DFT results

orthorhombic Zn₅V (space group Cmmm) by r²SCAN => elastic tensor component C11 166 GPa, elastic tensor component C12 93.6 GPa, elastic tensor component C13 44.4 GPa, elastic tensor component C22 129 GPa, elastic tensor component C23 77.2 GPa, elastic tensor component C33 174 GPa
monoclinic VTa₂Te₆ (space group C2/m) by r2SCAN+rVV10 => elastic tensor component C46 13.1 GPa